{"compound": "wurtzite CdS", "method": "GGA-PBEsol", "remark": "doubtful", "lattice thermal conductivity perpendicular to the c axis at room temperature [W m-1 K-1]": 14.34, "orientation-averaged phonon thermal conductivity at room temperature for isotopically pure material [W m-1 K-1]": 15.32, "measured": "thermal conductivity = 14 W/(m K) (greenockite, in the basal plane)"}